Compound & Space group & Case & Functional & Separation of the gallium–oxygen neighbours most extended by the load when sheared to 0% strain [Å] & Separation of the gallium–oxygen neighbours most extended by the load when sheared to 1.4% strain [Å] & Separation of the gallium–oxygen neighbours most extended by the load when sheared to 3.5% strain [Å] & Separation of the gallium–oxygen neighbours most extended by the load when sheared to 7% strain [Å] & Separation of the gallium–oxygen neighbours most extended by the load when sheared to 10.5% strain [Å] & Separation of the gallium–oxygen neighbours most extended by the load when sheared to 14% strain [Å] \\
\hline
Ga2O3 & C2/m & β-gallia-type structure, axes b < c < a, β = 104°, in shear on (100) along [001], other stresses relaxed & DFT (r2SCAN) & 2.016 & 2.016 & 2.017 & 2.023 & 2.038 & 2.064 \\